Calculated properties

| crystal | symmetry | theory | volume [Å³ per atom] |
|---|---|---|---|
| In4As2PSb | I-4 | HSE06 | 29.3 |